Simulation summary

optB88-vdW gives C15 CaPt2 (at 1.5 gigapascals) a volume of 18.9 Å³ per atom.
DFT (PBE) gives BaVO2S (Pmm2, No. 25) a volume of 17.8 Å³ per atom.